[HSE06] In3GaP4 (space group P-43m) (remark: doubtful: it includes the strain energy of another functional's geometry): E_mix (ref. InP and GaP, both F-43m) = 17.83 meV atom⁻¹
[PET-MAD-S 1.6 (machine-learned potential)] Zn4Al (space group C2/m): frequency of the lowest Γ-point optical mode (negative values denote imaginary frequencies) = 110.2 cm⁻¹